DFT results

LAK ΔSCF on r²SCAN geometries gives a Ga atom (with a share of the trapped electrons; neighbours O at 1.87, 1.88 and 1.93 Å; nearest metal In at 2.95 Å; 3.69 Å from the defect) at interstitial H (charge -1; as a hydroxyl; nearest metals Ga at 2.2 Å, Ga at 2.5 Å, Ga at 2.7 Å, Zn at 2.8 Å and In at 3.0 Å) in non-crystalline InGaZnO4 (remark: not checked against measurements; a learned potential made the glass; metals trap two of the electrons, and in HSE06 such forms are almost never as stable as charge +1; includes a lasting rearrangement of the glass; without the cell's charged background, about 0.2 eV higher per unit of positive charge) a core-level Ga 2p binding-energy shift (relative to its element's mean in the defect-free film) of -0.60 eV.
optB88-vdW//r²SCAN+rVV10 gives the reaction [C4H12NSi]* + Ru(PhEt)(Et-chd) → [C4H12NSi]Ru(PhEt)* + Et-chd (Ru(PhEt)(Et-chd) = (1-ethyl-1,4-cyclohexadiene)(ethylbenzene)ruthenium) at a full inhibitor layer of bis(dimethylamino)dimethylsilane (bound by SiMe2(NMe2)2 + H* → SiC4H12N* + C2H7N; 0.7 per nm²) on SiOCH, modeled as methylated amorphous SiO2 with 2.8 Si-CH3 and 1.4 OH per nm² (1.45 nm² supercell) (remark: not checked against measurements; from a constrained structure, not a true saddle; one patch of a glass that a learned potential made; the slab may have a lower form) a transition-state energy (relative to the separated reactants) of 1.85 eV and an activation barrier (from the adsorbed state) of 2.83 eV.
transition-state theory on optB88-vdW//r²SCAN+rVV10 gives the reaction HfCp(NMe2)3 → C11H22HfN3* + H* (by C-H scission; HfCp(NMe2)3 = (cyclopentadienyl)tris(dimethylamido)hafnium) at a full inhibitor layer of acetylacetone (enol) (bound by Hacac → C5H7O2* + ½ H2; 2.5 per nm²), less one molecule per cell, on clean (0001) facet of Ru (surface cell area 1.57 nm², p = 10 Pa) (remark: not checked against measurements; assumes that the H is carried off; with estimated vibrations) a log10 of the net rate per site in s⁻¹, ignoring competing reactions (150 °C) of 0.7, a log10 of the net rate per site in s⁻¹, ignoring competing reactions (250 °C) of -0.7 and a log10 of the net rate per site in s⁻¹, ignoring competing reactions (350 °C) of -1.7.